Calculated properties

amorphous InGaZnO4 slab bearing 6.9 OH per square nanometer of surface, band of the bend of OH bonded to Ga and In (the 2nd highest in wavenumber of 3 such; one mode per cell) at the reacting site after the step O-H* + O-SiH2(NEt2)* → (O)2SiH2* + HNEt2 (earlier: SiH2(NEt2)2 binds at O-H and loses NEt2 as HNEt2), 1.2 nm² supercell
functional: r²SCAN+rVV10
remark: such values missed their lab check in r2SCAN+rVV10; one small patch, and a learned potential made the glass; the product may have lower forms
ν̃_harm: 951 cm⁻¹
harmonic wavenumber after deuteration (H → D): 716 cm⁻¹

diamond-cubic germanium [Fd-3m], lithium interstitial neighboring substitutional tin, at the measured lattice, charge +1, C2v symmetry, local vibrational mode: the highest of 3
functional: PBEsol
harmonic mode frequency ω (64-site supercell, Brillouin zone sampled at one point): 366 cm⁻¹

o-hafnium oxide [Pca21], substitutional silicon impurity at the hafnium site neighboring a substitutional fluorine impurity at the oxygen site, charge +1, at a 3-fold site of O, C1 symmetry, local vibrational mode: the highest of 3
functional: HSE06 at r²SCAN's lattice
remark: its lab check passed, but had no case like this
ν_harm: 987 cm⁻¹

amorphous SiO2 slab bearing 4.1 OH per square nanometer of surface, band of the symmetric C-H stretch of CH3 bonded to N (2 modes per cell) at the reacting site before the step (O)2Hf(NEtMe)2* + H2O → (O)2Hf(NEtMe)(OH)* + HNEtMe (earlier: Hf(NEtMe)4 binds at O-H and loses NEtMe as HNEtMe, then the grafted group loses NEtMe as HNEtMe to another O-H), 1.5 nm² supercell
functional: rev-vdW-DF2
remark: such values missed their lab check in r2SCAN+rVV10; one small patch, and a learned potential made the glass
mean harmonic wavenumber weighted by IR intensity: 2868 cm⁻¹

clean Mo(110) surface, band of the Mo-B stretch of B bonded to two Cl and three Mo (mixed with the B-Cl stretch of Cl bonded to B and two Mo; one mode per cell) at the reacting site after the step BCl3 → BCl2* + Cl*, 1.1 nm² supercell
functional: r²SCAN+rVV10
remark: such values missed their lab check in r2SCAN+rVV10; the product may have lower forms
ν̃_harm: 319 cm⁻¹

monoclinic ZrO2 [P21/c], Ge on Zr's site next to Si on Zr's site, charge +1, C1 symmetry, local vibrational mode: the 3rd highest of 3
functional: r²SCAN
remark: its lab check passed, but had no case like this; may lie within the host's longitudinal optical band
ν_harm: 825 cm⁻¹
harmonic frequency with the defect's ²⁸Si replaced by ³⁰Si: 815 cm⁻¹

α-gallium nitride, beryllium interstitial neighboring a substitutional phosphorus impurity at the nitrogen site, charge +2, Cs symmetry, local vibrational mode: the 3rd highest of 6, mostly of atoms other than the defect's Be, in a phonon gap
functional: PBEsol at r²SCAN's lattice
remark: its lab check passed, but had no case like this
ν_harm: 487 cm⁻¹

H-saturated Si(100)-2×1 (two H per dimer, one on each Si), band of the bend of CH bonded to two C (the 7th highest in wavenumber of 9 such; one mode per cell) at the reacting site after the step Si-H* + SiPh(OMe)3 → Si-SiPh(OMe)2* + MeOH, 1.2 nm² supercell
functional: rev-vdW-DF2
remark: the product may have lower forms
ν̃_harm: 838 cm⁻¹

Ir(111) with 0.25 ML of O in fcc hollows, (2×2), band of the bend of CH bonded to two C and Pt (the 5th highest in wavenumber of 6 such; one mode per cell) at the reacting site after the step Pt(MeCp)Me3 → C9H15Pt* + H* (Pt(MeCp)Me3 dissociates at a C-H bond of the ring's methyl), 1.0 nm² supercell
functional: r²SCAN+rVV10
remark: such values missed their lab check in r2SCAN+rVV10; the product may have lower forms
ν̃_harm: 923 cm⁻¹

3C-SiC [F-43m], P on Si's site next to interstitial H, 3C polytype, charge 0, C3v symmetry, local vibrational mode: the 2nd highest of 4 found about its light atoms
functional: PBEsol at r²SCAN's lattice
remark: the defect has a further local mode, which wasn't calculated
ν_harm: 1359 cm⁻¹

clean Ru(0001) surface, band of the W-C stretch of C bonded to O and W (2 modes per cell) at the reacting site after the step W(CO)6 → W(CO)5* + CO*, 1.0 nm² supercell
functional: r²SCAN+rVV10
remark: such values missed their lab check in r2SCAN+rVV10; the product may have lower forms
mean harmonic wavenumber weighted by IR intensity: 402 cm⁻¹

α-Al2O3(1-102) (hydroxylated, terminal OH: 4.1 nm⁻², bridging OH: 4.1 nm⁻²), band of the O-H stretch of OH bonded to Al (4 modes per cell) at the reacting site before the step O-H* + HfCl4 → O-HfCl3* + HCl, 1.2 nm² supercell
functional: rev-vdW-DF2
remark: such values missed their lab check in r2SCAN+rVV10
mean harmonic wavenumber weighted by IR intensity: 3731 cm⁻¹

clean Al(111) surface, band of the symmetric Si-C stretch of CH3 bonded to Si (one mode per cell) at the reacting site before the step SiMe3* → SiMe2* + Me* (earlier: SiMe3(NMe2) dissociates at its bond to NMe2), 1.1 nm² supercell
functional: PBEsol
remark: such values missed their lab check in r2SCAN+rVV10
ν̃_harm: 603 cm⁻¹

gallium antimonide-I, hydrogen interstitial neighboring an antimony monovacancy, charge 0, Cs symmetry, local vibrational mode: the 2nd highest of 3, a bend or wag of H across its bond to Ga
functional: RPBE at r²SCAN's lattice
harmonic mode frequency ω (64-site supercell, Brillouin zone sampled at one point): 456 cm⁻¹

hydroxylated h-La2O3(0001) (10.0 OH nm⁻²), band of the Hf-O stretch of OH bonded to Hf and two La (mixed with the skeletal bend at La bonded to eight O; bend of OH bonded to three La; one mode per cell) at the reacting site before the step O-H* + O-HfCl3* → (O)2HfCl2* + HCl (earlier: HfCl4 binds at O-H and loses Cl as HCl), 1.2 nm² supercell
functional: r²SCAN+rVV10
remark: such values missed their lab check in r2SCAN+rVV10; one of several forms of this termination
ν̃_harm: 471 cm⁻¹

zinc-blende gallium phosphide, substitutional silicon impurity at the gallium site neighboring a substitutional nitrogen impurity at the phosphorus site, charge -1, Cs symmetry, local vibrational mode: the 3rd highest of 8, in a phonon gap
functional: PBEsol at r²SCAN's lattice
remark: its lab check passed, but had no case like this
harmonic mode frequency ω (64-site supercell, Brillouin zone sampled at one point): 306 cm⁻¹